{"formula": "PtTe(110)", "sg": "P4₂/m, #84", "xc": "r2SCAN+rVV10", "E_surf [J/m^2]": 0.96}
{"formula": "Cu₃Li", "sg": "I4/mmm, #139", "xc": "DFT-PBEsol", "total magnetic moment per atom [μB/atom]": 0.00}
{"formula": "ZnSr₂S₃", "sg": "Pnma, #62", "case": "Sb substituting for S", "xc": "r2SCAN, against HSE06's band edges", "donor transition level below the conduction band minimum [eV]": 2.35, "acceptor ionisation energy (EA − EV) [eV]": 1.78, "depth of the deepest CTL from the closest band edge [eV]": 1.59}
{"formula": "ZnBeTa(211)", "sg": "Imma, #74", "xc": "DFT-r2SCAN", "E_surf [J/m^2]": 2.49}
{"formula": "Ag3ScCl6", "sg": "R-3", "xc": "DFT-r2SCAN", "K0 [GPa]": 41}
{"formula": "tetragonal CoBa₂Si₂O₇", "xc": "DFT-HSE06", "enthalpy of formation [eV atom⁻¹]": -2.86}
{"formula": "wolframite-type InVO4", "sg": "P2/c", "case": "(010) surface", "xc": "DFT-r2SCAN", "E_surf [J/m^2]": 0.67}
{"formula": "SrP₃(110)", "sg": "C2/m, #12", "xc": "DFT-r2SCAN", "E_surf [J/m^2]": 0.76}
{"formula": "ZnCoHf", "sg": "Cmcm, #63", "xc": "DFT-r2SCAN", "K0 [GPa]": 162}
{"formula": "In₂SiSe", "sg": "I-42d, #122", "xc": "r2SCAN+rVV10", "density [g/cm³]": 4.89, "signed distance to the hull of all other phases (positive above) [meV per atom]": 89, "crystal binding energy relative to isolated atoms [eV atom⁻¹]": 3.44}
{"formula": "HfZrO", "sg": "P21/c", "case": "(011) surface", "xc": "DFT-r2SCAN", "remark": "on (011), with the saddle 0.51 eV below the gas", "r²SCAN barrier height Eb for dissociative chemisorption of gaseous NH₃ [eV]": 0.00}
{"formula": "SnCu₂Th₂", "sg": "P4/mbm, #127", "xc": "DFT-r2SCAN", "calculated energy band gap [eV]": 0.00}